{"formula": "Fe2Ga3Si", "sg": "No. 227", "xc": "r2SCAN", "K_0 [GPa]": 114}
{"formula": "ZrVO4", "sg": "No. 13", "xc": "r2SCAN with independent particles and HSE06's gap, at long wavelengths", "long-wavelength birefringence in the independent-particle approximation": 0.124, "static refractive index in the independent-particle approximation": 2.26}
{"formula": "GdNi7O12", "sg": "No. 204", "xc": "r2SCAN+DMFT at 600 K with no U on the anions, paramagnetic, from the conductivity under 0.5 eV", "DMFT plasma frequency from the optical conductivity below 0.5 eV [eV]": 3.12}
{"formula": "NbVSi4", "sg": "No. 3", "xc": "r2SCAN", "K_0 [GPa]": 184}
{"formula": "Ca2Ti3O8", "sg": "No. 12", "xc": "r2SCAN", "r2SCAN-BTE κ_l ∥ a at 300 K [W/m·K]": 2.71, "κ_lat,b (300 K, BTE, r2SCAN) [W/m·K]": 2.95, "c-axis lattice thermal conductivity at 300 K from the Boltzmann transport equation with r2SCAN [W/m·K]": 3.14, "cutoff MFP giving half of the total lattice thermal conductivity at 300 K by the BTE with the r2SCAN meta-GGA [nm]": 12.5, "Tr(κ_L)/3 of the isotopically pure material at 300 K (BTE, r2SCAN functional) [W/m·K]": 2.91, "four-phonon (4ph) share of scattering among the phonons responsible for heat transport at 300 K from the Peierls–Boltzmann equation in r2SCAN [%]": 20.4}
{"formula": "LiYbSb", "sg": "Pnma", "case": "(101) surface", "xc": "r2SCAN+rVV10", "surface energy γ [J m⁻²]": 1.0}
{"formula": "3R-CaSi2", "sg": "No. 166", "case": "gap: HSE06", "xc": "r2SCAN, with independent particles", "layer thickness d (OD = 3, λ = 193 nm) [nm]": 50, "n (film, λ = 193 nm)": 1.00, "optical constant k of the film at 193 nm": 2.24}
{"formula": "C14 TiCr2", "sg": "P63/mmc", "xc": "r2SCAN", "mass density [g/cc]": 6.35, "energy above the lowest-energy combination of other phases [meV atom⁻¹]": 103, "E_coh [eV/atom]": 3.78, "density of states at the Fermi level [per eV per atom]": 0.53}
{"formula": "CaV2O6", "sg": "No. 12", "xc": "r2SCAN", "formation energy [eV/atom]": -2.8, "experiment": "formation enthalpy -2329.3 kJ/mol (single crystal, 298 K)"}
{"formula": "defect chalcopyrite ZnGa2S4", "sg": "No. 82", "xc": "ensemble Monte Carlo (on r2SCAN's valleys corrected by HSE06)", "average electron velocity over the first 50 nm at 100 kV/cm [10⁷ cm/s]": 1.73, "electron drift velocity v_d at E = 100 kV/cm [10⁷ cm/s]": 1.57}
{"formula": "ordered NaIn0.5Al0.5Te2", "sg": "No. 121", "xc": "HSEsol", "calculated direct band gap [eV]": 1.72, "mass density [g/cc]": 4.96}
{"formula": "Ag2MgGeO4", "sg": "No. 7", "xc": "r2SCAN", "mass density [g/cc]": 5.67, "energy above the lowest-energy combination of other phases [meV atom⁻¹]": 39, "E_coh [eV/atom]": 4.32}
{"formula": "Bi2Te", "sg": "No. 164", "case": "gap: HSE06, wavelength: 193, period: 100, width: 30, height: 150", "xc": "Meep, on r2SCAN", "extinction ratio of the wire grid at 193 nm [dB]": 13.7, "wire-grid polarizer transmittance at 193 nm [%]": 25}
{"formula": "AgZn2AlSe4", "sg": "No. 82", "case": "temperature: 300", "xc": "r2SCAN+rVV10", "r2SCAN Boltzmann-transport lattice thermal conductivity κ_l along the best-conducting direction at 300 K [W/m·K]": 2.80, "Tr(κ_L)/3 of the isotopically pure material at 300 K (BTE, r2SCAN functional) [W/m·K]": 2.72, "four-phonon (4ph) share of scattering among the phonons responsible for heat transport at 300 K from the Peierls–Boltzmann equation in r2SCAN [%]": 22.4, "cutoff MFP giving half of the total lattice thermal conductivity at 300 K by the BTE with the r2SCAN meta-GGA [nm]": 72.3, "r2SCAN-BTE κ_l ∥ a at 300 K [W/m·K]": 2.80, "κ_lat,b (300 K, BTE, r2SCAN) [W/m·K]": 2.80}
{"formula": "Ag2Mg2TeO6", "sg": "C2/m", "xc": "r2SCAN", "mass density [g/cc]": 5.34, "energy above the lowest-energy combination of other phases [meV atom⁻¹]": 17, "E_coh [eV/atom]": 4.18}
{"formula": "alpha-Mg2V2O7", "sg": "P21/c", "xc": "r2SCAN's bands fitted to HSE06's (with spin-orbit coupling)", "HSE06+SOC band gap of the bands used [eV]": 4.90}